formula  symmetry  system  method  result
Ir2Si3  P63/mmc  -  DFT-r2SCAN  shear modulus of elasticity 62 GPa; Young modulus 169 GPa
KCaAu2As2  P-3m1  neutral v_Ca  DFT-r2SCAN  ΔM_tot per vacancy 0.00 μB